- amorphous InGaZnO_x (In/Ga/Zn molar ratio 2/1/1), In atom (bonded to 6 O; to 5 O without the defect; 3.77 Å from the defect) at interstitial H (charge -1; as H on metal; nearest metals In at 1.8 Å, In at 1.9 Å, Ga at 2.8 Å, In at 3.4 Å and Ga at 3.5 Å): HSE06 on r2SCAN geometries (remark: such values missed their lab check, which had only other elements; a learned potential made the glass; usually not the lowest form at this charge) quadrupole coupling C_Q of ¹¹⁵In 264 MHz
- amorphous InGaZnO4 of low density (4.75 g/cm³), In atom (with a share of the trapped electrons; neighbours O at 2.16, 2.34 and 2.46 Å; nearest metal Zn at 2.99 Å; 2.49 Å from the defect) at interstitial H (charge -1; as a hydroxyl; nearest metals Ga at 2.4 Å, In at 2.5 Å, In at 2.6 Å, In at 2.8 Å and Ga at 3.0 Å): HSE06 on r2SCAN geometries (remark: such values missed their lab check, which had only other elements; a learned potential made the glass; it may ionize in a larger cell; metals trap two of the electrons, and in HSE06 such forms are almost never as stable as charge +1) quadrupole coupling C_Q of ¹¹⁵In -339 MHz, field-gradient asymmetry η 0.34